Simulation summary

Formula	System	Functional	Remark	Mean harmonic wavenumber weighted by IR intensity [cm-1]
β-phase Si₃N₄ (10-10) surface with areal densities of 4.5 NH₂/nm² and 4.5 NH/nm²	band of the rock of CH3 bonded to Si (mixed with the antisymmetric Si-C stretch of CH3 bonded to Si; motion of the slab's own bonds; the 3rd highest in wavenumber of 3 such; 2 modes per cell) at the reacting site after the step N-H* + SiMe3(NMe2) → N-SiMe3* + HNMe2, 1.3 nm² surface cell	rev-vdW-DF2	such values missed their lab check in r2SCAN+rVV10; the product may have lower forms; less sure, as it couples to atoms that were held	653